First-principles data

SCAN predicts that Li₂TeI₄Br₂ [C2] (remark: doubtful: it includes the strain energy of another functional's geometry) has an alloy formation enthalpy from the P3̄1m parent compounds Li₂TeI₆ and Li₂TeBr₆ of 5.305 meV atom⁻¹.